Computed values

With transition-state theory on r2SCAN+rVV10 (no better than guessing on published processes), we obtain for the initial uptake of HfCl4 with no inhibitor on bare Cu(111) versus amorphous Si3N4 with 4.3 F and 4.3 NH per nm² (precursor supplied at 10 Pa) (remark: this method missed its lab check on sticking probabilities; first steps on ideal surfaces, not a film's selectivity; one patch of a glass that a learned potential made; the limits are for a further step that takes 1 s or no time; the slab has a lower form; this approach missed its lab check on selectivity) a lower limit of log10 of the uptake rate on Cu(111) over that on fluorinated Si3N4 (150 °C) of 3.4, a lower limit of log10 of the uptake rate on Cu(111) over that on fluorinated Si3N4 (250 °C) of 0.4, a lower limit of log10 of the uptake rate on Cu(111) over that on fluorinated Si3N4 (350 °C) of -1.6, a upper limit of log10 of the uptake rate on Cu(111) over that on fluorinated Si3N4 (150 °C) of 6.4, a upper limit of log10 of the uptake rate on Cu(111) over that on fluorinated Si3N4 (250 °C) of 5.9 and a upper limit of log10 of the uptake rate on Cu(111) over that on fluorinated Si3N4 (350 °C) of 5.6.